Simulation summary

formula, case, functional, remark, result
methylated a-SiO2 (SiOCH model) with 2.8 Si-CH3 and 1.4 OH per nm², "bis(ethylcyclopentadienyl)ruthenium adsorbed on a full inhibitor layer of butyltrihydroxysilane (bound by Si(nBu)(OH)3 → SiC4H11O3* + H*; 2.8 per nm²), less one molecule per cell,, A = 1.45 nm², P = 10 Pa", transition-state theory on optB88-vdW//r2SCAN+rVV10, not checked against measurements; one patch of a glass that a learned potential made; the slab may have a lower form; with estimated vibrations, "log₁₀ of the equilibrium fractional surface coverage of the undissociated molecule at 250 °C, reactions excluded -3.7"
"4H-SiC(0001), with one OH on each top Si atom", "aniline adsorbed, 0.98 nm² cell, gas at 10 Pa", transition-state theory on HSE06-D3(BJ)//r2SCAN+rVV10, not checked against measurements; on the hexagonally stacked one of this polytype's two terraces, "log₁₀ of the equilibrium fractional surface coverage of the undissociated molecule at 250 °C, reactions excluded -7.5"
amorphous Al2O3 with 7.2×10¹⁴ OH/cm², "Mo(CO)6 adsorbed on a full inhibitor layer of isopropanol (bound by iPrOH + OH* → C3H7O* + H2O; 3.6 per nm²), A = 1.11 nm², P = 10 Pa", transition-state theory on rev-vdW-DF2//r2SCAN+rVV10, not checked against measurements; one patch of a glass that a learned potential made; the slab has a lower form; with estimated vibrations, "log₁₀ of the equilibrium fractional surface coverage of the undissociated molecule at 250 °C, reactions excluded -10.2"
"amorphous MoO3 with an OH density of 4.1 nm⁻², as a model of native Mo oxide", "MoO2Cl2 adsorbed on a full inhibitor layer of butylphosphonic acid (bound by BuPO3H2 + OH* → PC4H10O3* + H2O; 3.4 per nm²), less one molecule per cell,, A = 1.46 nm², P = 10 Pa", transition-state theory on r2SCAN+rVV10, not checked against measurements; one patch of a glass that a learned potential made; the reference layer relaxed to a lower form; with estimated vibrations, "log₁₀ of the equilibrium fractional surface coverage of the undissociated molecule at 400 °C, reactions excluded -9.1"
clean Mo(110) surface, "bis(ethylcyclopentadienyl)ruthenium adsorbed on a full inhibitor layer of acetylacetone (enol) (bound by Hacac → C5H7O2* + ½ H2; 3.3 per nm²), A = 1.54 nm², P = 10 Pa", transition-state theory on rev-vdW-DF2//r2SCAN+rVV10, not checked against measurements; with estimated vibrations, "log₁₀ of the equilibrium fractional surface coverage of the undissociated molecule at 250 °C, reactions excluded -9.7"
hydroxylated monoclinic ZrO2(-111) facet bearing 4.5 bridging OH groups per square nanometer, "tetrakis(dimethylamido)hafnium adsorbed on a full inhibitor layer of (dimethylamino)trimethylsilane (bound by SiMe3(NMe2) + H* → SiC3H9* + C2H7N; 3.0 per nm²), less one molecule per cell,, A = 1.33 nm², P = 10 Pa", transition-state theory on optB88-vdW//r2SCAN+rVV10, not checked against measurements; with estimated vibrations, "log₁₀ of the equilibrium fractional surface coverage of the undissociated molecule at 250 °C, reactions excluded -10.4"
dimerized Si(100)-(2×1) surface saturated with one H atom per dimer atom, "trichloro(cyclopentadienyl)hafnium adsorbed, A = 1.18 nm², P = 10 Pa", transition-state theory on ωB97M-V//r2SCAN+rVV10, not checked against measurements, "log₁₀ of the equilibrium fractional surface coverage of the undissociated molecule at 250 °C, reactions excluded -8.5"
amorphous HfO2 with 6.7 OH per nm², "tetrakis(ethylmethylamido)hafnium adsorbed on a full inhibitor layer of trimethoxy(propyl)silane (bound by Si(nPr)(OMe)3 + H* → SiC5H13O2* + CH4O; 2.5 per nm²), 1.19 nm² cell, gas at 10 Pa", transition-state theory on HSE06-D3(BJ)//r2SCAN+rVV10, not checked against measurements; one patch of a glass that a learned potential made; with estimated vibrations, "log₁₀ of the equilibrium fractional surface coverage of the undissociated molecule at 250 °C, reactions excluded -9.8"
"bare WC(0001), ending in W", "MoCl5 adsorbed on a full inhibitor layer of aniline (bound by aniline → C6H6N* + ½ H2; 3.4 per nm²), A = 0.88 nm², P = 10 Pa", transition-state theory on rev-vdW-DF2//r2SCAN+rVV10, "not checked against measurements; each molecule is taken to wait as the bound ion; the adsorbed precursor is ionized, so this holds only at about one per cell; with estimated vibrations", "log₁₀ of the equilibrium fractional surface coverage of the undissociated molecule at 400 °C, reactions excluded 0.0"
bare C54-phase TiSi2(001), "tricarbonyl(trimethylenemethane)ruthenium adsorbed on a full inhibitor layer of butanethiol (bound by BuSH → C4H9S* + H*; 5.1 per nm²), A = 1.57 nm², P = 10 Pa", transition-state theory on optB88-vdW//r2SCAN+rVV10, not checked against measurements; the slab has a lower form; with estimated vibrations, "log₁₀ of the equilibrium fractional surface coverage of the undissociated molecule at 250 °C, reactions excluded -9.1"
clean W(110) surface, "methanethiol adsorbed, A = 1.13 nm², P = 10 Pa", transition-state theory on rev-vdW-DF2//r2SCAN+rVV10, this method missed its lab check on desorption, "log₁₀ of the equilibrium fractional surface coverage of the undissociated molecule at 250 °C, reactions excluded 0.0"
amorphous Si3N4 with surface densities of 4.3 NH2 and 4.3 NH per nm², "trichloro(cyclopentadienyl)hafnium adsorbed on a full inhibitor layer of acetylacetone (enol) (bound by Hacac + NH2* → C5H7O2* + NH3; 3.4 per nm²), A = 1.16 nm², P = 10 Pa", transition-state theory on optB88-vdW//r2SCAN+rVV10, not checked against measurements; one patch of a glass that a learned potential made; the slab has a lower form; with estimated vibrations, "log₁₀ of the equilibrium fractional surface coverage of the undissociated molecule at 250 °C, reactions excluded -5.1"